DFT results

formula, space group, system, functional, remark, formation energy from the elements [eV/atom]
CaAl2PbSi, P3m1, -, MACE-MPA-0 (machine-learned potential), -, -0.2
Cs2Pb2Br3Cl3, "R-3m, rhombohedral", 2/2 superlattice, PET-OMat-S (machine-learned potential), -, -1.6
ZrSnSe2S2, "P2/m, monoclinic", 2/2 superlattice, PBE+D3(BJ), -, -0.9
Ga2NP, "R3m, rhombohedral", -, MACE-MPA-0 (machine-learned potential), -, -0.2
TiPtSi, "F-43m, cubic", -, DFT-LDA, -, -1.0
Pt2SSeTe2, "P3m1, trigonal", -, r2SCAN meta-GGA, doubtful: it includes the strain energy of another functional's geometry, -0.3
Ga4Sb3As, "Cm, monoclinic", -, MACE-MPA-0+D3(BJ) (machine-learned potential), -, -0.1
Y3SiGeF, "P-4m2, tetragonal", 2/2 superlattice, PET-MAD-S 1.6 (machine-learned potential), -, -1.3
Pb2Sn2S2TeSe, "Pm, monoclinic", 2/2 superlattice, DFT (PBE), -, -0.4
Pb4C2SnGe, "P3m1, trigonal", 1/1 superlattice, SevenNet-0 (machine-learned potential), -, 0.9
Zr2TaNbC2N2, Pm, 1 + 1 superlattice, r2SCAN meta-GGA, doubtful: it includes the strain energy of another functional's geometry, -1.3
ZnHgS2, "Pmn21, orthorhombic", -, DFT (PBEsol), -, -0.5
Pt4S3Se4Te, "P3m1, trigonal", -, vdW-DF, doubtful: it includes the strain energy of another functional's geometry, 0.1
InGaO2, -, 2D slab, SevenNet-0 (machine-learned potential), doubtful: it includes the strain energy of another functional's geometry, -1.2
MoVTeSSe2, "P3m1, trigonal", 2/2 superlattice, rev-vdW-DF2, -, -0.7
HfZrNbN3, P3m1, -, DFT (PBE), -, -1.5
orthorhombic NiGe, Pnma, -, r2SCAN meta-GGA, doubtful: it includes the strain energy of another functional's geometry, -0.3
CdZnO2, Pmc21, -, DFT (PBEsol), -, -1.2
HfZrCl8, P2, 1 + 1 superlattice, r2SCAN+D3(BJ), -, -2.1
Pb2CSi, "R3m, rhombohedral", -, DFT (PBEsol), -, 1.1
Cs2SnBr3Cl3, "R3m, rhombohedral", 1/1 superlattice, MS2, doubtful: it includes the strain energy of another functional's geometry, -1.6
Al2B2N2AsP, P3m1, 3 + 3 superlattice, DFT (PBE), -, -0.6
AgIn, "C2/m, monoclinic", -, PBE+D3(BJ), -, 0.0
Ti4Ta2AlCrC4, P-6m2, 1 + 1 superlattice, DFT (PBE), doubtful: it includes the strain energy of another functional's geometry, -0.6